DFT results

Within r2SCAN+rVV10, one Li atom adsorbed on 4% biaxially tensile-strained free-standing pristine monolayer 1H-WSe2 (at the transition state for passing through) is found to have a magnitude of z relative to the sheet midplane of 0.40 Å, a QB(Li) of 0.81 e, a Hirshfeld moment on Li of 0.03 μB, a spin moment of the whole cell (N↑ − N↓) of 1 μB, a closest Li–Se distance of 2.33 Å and a closest Li–W distance of 2.35 Å. Within rev-vdW-DF2, one Rh atom on substrate-free monolayer 1H-TaS2 with one vacant Ta site (at the transition state for passing through) is found to have a magnitude of z relative to the sheet midplane of 1.93 Å, a QB(Rh) of 0.36 e, a Hirshfeld moment on Rh of 0.00 μB, a spin moment of the whole cell (N↑ − N↓) of 0 μB, a closest Rh–S distance of 2.21 Å and an energy penalty for distorting the sheet of 0.80 eV. Within r2SCAN+rVV10, one Fe atom on free-standing graphene with a single C vacancy (where it lands) (remark: this method missed its lab check) is found to have a magnitude of z relative to the sheet midplane of 1.11 Å. Within r2SCAN+rVV10, single Mo atom on freestanding pristine monolayer 1T-ZrS2 (at the transition state for passing through) is found to have a magnitude of z relative to the sheet midplane of 0.24 Å, a QB(Mo) of 0.56 e, a Hirshfeld moment on Mo of 0.10 μB, a spin moment of the whole cell (N↑ − N↓) of 0 μB, a closest Mo–S distance of 2.37 Å and a closest Mo–Zr distance of 2.55 Å. Within r2SCAN+rVV10, a single Cl atom interacting with a free-standing graphene sheet with one C vacancy (at the transition state for passing through) is found to have a separation from the middle plane of the host sheet of 0.17 Å, a Bader effective charge of Cl of -0.06 e, a magnetic moment in the PAW sphere of Cl of 0.04 μB, a closest Cl···C contact distance between guest and sheet of 1.68 Å, a maximum atomic displacement in the sheet of 1.33 Å and a ΔE_def of the membrane of 2.55 eV. isolated Mo atom on substrate-free 1H-MoTe2 single layer with a through-thickness Te divacancy, one Te atom missing from each face at the same lateral site (at the transition state for passing through) was studied in r2SCAN+rVV10 (remark: the top is a crossing of two electronic states), where its magnitude of z relative to the sheet midplane equals 1.63 Å, its QB(Mo) equals 0.34 e, its Hirshfeld moment on Mo equals 0.87 μB, its spin moment of the whole cell (N↑ − N↓) equals 0 μB, its shortest Mo-Mo separation equals 2.34 Å and its closest Mo–Te distance equals 2.69 Å. one Al atom on substrate-free monolayer 1H-TaS2 with one vacant Ta site (where it lands) was studied in rev-vdW-DF2 (remark: the same calculation in r2SCAN+rVV10 missed its lab check), where its magnitude of z relative to the sheet midplane equals 0.79 Å. Within r2SCAN+rVV10, single Sn adatom on a defect-free, free-standing h-BN monolayer (at the transition state for passing through) is found to have a magnitude of z relative to the sheet midplane of 0.82 Å, a QB(Sn) of 1.22 e, a Hirshfeld moment on Sn of 0.00 μB, a spin moment of the whole cell (N↑ − N↓) of 0 μB, a closest Sn–N distance of 2.00 Å and a closest Sn–B distance of 2.10 Å. single Pb atom on freestanding pristine monolayer 1H-WS2 (at the transition state for passing through) was studied in r2SCAN+rVV10, where its magnitude of z relative to the sheet midplane equals 1.37 Å, its QB(Pb) equals 0.78 e, its Hirshfeld moment on Pb equals 0.00 μB, its spin moment of the whole cell (N↑ − N↓) equals 0 μB, its closest Pb–S distance equals 2.30 Å and its closest Pb–W distance equals 2.58 Å. single Ru atom on suspended graphene with a hexavacancy (one C6 ring missing) whose 6 rim atoms are each saturated with one H (where it lands) was studied in r2SCAN+rVV10 (remark: this method missed its lab check), where its magnitude of z relative to the sheet midplane equals 1.61 Å. Within r2SCAN+rVV10, one Pt atom on free-standing single-layer 1H-MoS2 with a lone substitutional Re on one Mo position (where it lands) (remark: this method missed its lab check) is found to have a magnitude of z relative to the sheet midplane of 2.70 Å. Within r2SCAN+rVV10, single K atom on freestanding graphene with a V3 defect (at the transition state for passing through) is found to have a magnitude of z relative to the sheet midplane of 0.17 Å, a QB(K) of 0.76 e, a Hirshfeld moment on K of 0.12 μB, a spin moment of the whole cell (N↑ − N↓) of 1 μB, a closest K–C distance of 2.13 Å and an energy penalty for distorting the sheet of 2.04 eV. Within rev-vdW-DF2, one Ru atom on substrate-free monolayer 1H-TaS2 with one vacant Ta site (where it lands) (remark: the same calculation in r2SCAN+rVV10 missed its lab check) is found to have a magnitude of z relative to the sheet midplane of 0.00 Å. Within r2SCAN+rVV10, one Al atom adsorbed on 4% biaxially tensile-strained free-standing pristine graphene (at the transition state for passing through) is found to have a magnitude of z relative to the sheet midplane of 1.05 Å, a QB(Al) of 2.08 e, a Hirshfeld moment on Al of 0.38 μB, a spin moment of the whole cell (N↑ − N↓) of 1 μB, a closest Al–C distance of 1.88 Å and an energy penalty for distorting the sheet of 10.54 eV. Within r2SCAN+rVV10, one Ag atom on free-standing monolayer h-BN with a four-atom hole (one N and its three neighbours) whose 6 rim atoms are replaced by O (where it lands) (remark: this method missed its lab check) is found to have a magnitude of z relative to the sheet midplane of 1.64 Å. Within r2SCAN+rVV10, single V atom on freestanding graphene containing a V6 pore (one missing hexagon) (where it lands) (remark: this method missed its lab check) is found to have a magnitude of z relative to the sheet midplane of 0.00 Å.